First-principles data

crystal  symmetry  case  theory  remark  result
organosilicate glass (SiCOH) with CH3/Si = 1/3 (Si30C10O55H30 model)  -  reaction Si-O + HCl → Si-Cl + H-O of one molecule with one Si-O bond, at one typical 1.62 Å bond of the attacked SiO4 unit, leaving O shared by 2 Si with a bond angle of 137°, molecule adjacent prior to reaction  r²SCAN+rVV10  the glass is a bond-switching model  distance between the attacked Si and the leaving O 1.62 Å; distance of the molecule's chlorine atom from the attacked silicon atom 3.67 Å; d(Cl_molecule–H_transferred) 1.30 Å; d(O_leaving–H_transferred) 2.50 Å
bare Ru(0001)  -  reaction [C3H9OSi]* + Hf(NMe2)4 → NMe2* + [C3H9OSi]Hf(NMe2)3* (Hf(NMe2)4 = tetrakis(dimethylamido)hafnium) at a full inhibitor layer of methoxytrimethylsilane (bound by SiMe3(OMe) → SiC4H11O* + ½ H2; 2.5 per nm²), less one molecule per cell,, 1.57 nm² cell, gas at 10 Pa  transition-state theory on rev-vdW-DF2//r²SCAN+rVV10  not checked against measurements; from a constrained structure, not a true saddle; the product can fall back, so it assumes a further step that takes 1 s; with estimated vibrations  log10(net TOF / s⁻¹) at 150 °C, without competing reactions -12.6; log10(net TOF / s⁻¹) at 250 °C, without competing reactions -14.0; log10(net TOF / s⁻¹) at 350 °C, without competing reactions -15.0
gas-phase dissociative ionization e⁻ + HfCp2 → HfCp + Cp⁺ + 2 e⁻  -  -  r²SCAN-D4//ωB97X-D3(BJ)  not checked against measurements; a ground state's spin is unsure  0 K thermochemical limit for the reaction 12.85 eV
Zr-doped rutile TiO2 (2 Zr replacing Ti in 8 formula units)  -  stress-free P1 structure, single quasirandom configuration, undistorted rutile axes chosen so that a ≤ b  DFT (LDA)  the same calculation in r2SCAN+rVV10 missed its lab check; the cell is polar, so this may be a frozen ferroelectric's response; undoped rutile TiO2 comes out much too soft  soft-mode wavenumber along a 27 cm⁻¹; b-axis soft-mode frequency 27 cm⁻¹; soft TO mode frequency for E ∥ c 192 cm⁻¹; soft-mode fraction of the ionic dielectric constant along a 0.13; soft-mode fraction of the ionic dielectric constant along b 0.19; proportion of the ionic dielectric response along c arising from the soft phonon 0.68
an O vacancy in amorphous In-Ga-Zn oxide (In:Ga:Zn = 1:1:4)  -  mean over 3 sites with 1 In + 1 Ga + 1 Zn around the O site  hybrid DFT (HSE06)  a learned potential made the glass; not checked against measurements  minimum one-hop energy barrier for vacancy migration, charge +2 0.60 eV
slab of Si(111) whose top-layer atoms are each capped with one H  -  etch step (*Si)Si(OH)3 → *Si(OH) + Si(OH)2(g) (Si(OH)2 leaving), 1.15 nm² supercell  HSE06-D3(BJ)//r²SCAN+rVV10 with a ωB97M-V cluster correction  r2SCAN+rVV10 missed its lab check on barriers; a lower path may exist; the products lie above the transition state; the saddle covers only part of the step  reaction barrier 1.87 eV; overall reaction barrier, taken as the greatest climb from any state to a later one on the energy profile including desorption 2.06 eV
NbPd2  Immm, no. 71  -  DFT-PBEsol  not checked against measurements  total Fermi surface area, summed over both spins 37.3 Å⁻²; average Fermi velocity 6.09 ×10⁵ m/s; DOS at EF 0.601 states/(eV atom)
missing O atom at the (010) 180° domain wall of ferroelectric orthorhombic Hf0.5Zr0.5O2 (space group Pca2₁)  -  unreversed tetragonal mode, in-register polar layers, c-layered cations, q = +1, O site (CN = 3) at nonpolar parent position (0.25, 0.75, 0.25), ADW = 53 Å² per defect, DW motion via intra-tetrahedral O displacement  LDA on r²SCAN+rVV10 geometries  not checked against measurements; the wall slides freely from some places; uncorrected for its images' field, which can attract the wall  overall migration barrier of the domain wall past the defect in the easier direction 0.286 eV; Ea for domain-wall motion past the defect (overall, hard direction) 0.322 eV
N-for-O substitution in amorphous Ga-Zn oxide with 5 Ga to every 1 Zn  -  at an O site with original bond lengths of 1.81 and 1.84 Å (Ga–O) and 2.08 Å (Zn–O)  DFT (r2SCAN)  a learned potential made the glass; not checked against measurements, and a related check on crystals missed; one site in one model  (+/-) charge transition level above the VBM 0.75 eV
CuAl2  I4/mcm  Mn migration by the vacancy mechanism, on Al's site, paired with a vacancy of Al  DFT (r2SCAN)  -  Bader charge of Mn in the lowest-energy configuration 0.59 e; magnetic moment of the manganese atom in the minimum-energy configuration 4.01 Bohr magnetons; defect relaxation volume in the ground state -6.3 Å3; shortest Mn-Cu distance in the lowest-energy state 2.76 Å; shortest Mn-Al distance in the lowest-energy state 2.87 Å
the reaction WOCl4* + H* → WOCl3* + HCl* on Si-terminated tetragonal WSi2(112)  -  -  harmonic transition-state theory on RPBE//rev-vdW-DF2  the saddle is only one stage's, and another may be higher; a lower path, on which other bonds change too, may exist; the barrier may be far too high, as the path may not begin at the reactant's lowest pose; DFT didn't follow the whole path  log10 k_fwd (s⁻¹ per site, unit coverages) at 200 °C -7.9; log10 k_fwd (s⁻¹ per site, unit coverages) at 300 °C -4.2; log10 k_fwd (s⁻¹ per site, unit coverages) at 400 °C -1.6
non-crystalline SiO2 with 4.1 surface OH groups per square nanometer  -  tetrakis(dimethylamido)molybdenum adsorbed on a full inhibitor layer of (dimethylamino)trimethylsilane (bound by SiMe3(NMe2) + H* → SiC3H9* + C2H7N; 2.8 per nm²), 1.45 nm² surface unit cell  transition-state theory on ωB97M-V//r²SCAN+rVV10  not checked against measurements; one patch of a glass that a learned potential made; the slab has a lower form; with estimated vibrations  decadic logarithm of the molecular desorption rate constant in s⁻¹ at 150 °C 12.5